Simulation summary

According to r²SCAN, LuGeNO2 in Imma has a lowest ω$_{opt}$(Γ) (< 0 if imaginary) of -111.8 cm⁻¹. At the r2SCAN+D3(BJ) level, In2P2S2Te5Se in P1 (remark: doubtful) shows an average high-frequency dielectric constant of 8.150 and an orientationally averaged refractive index in the long-wavelength limit of 2.855.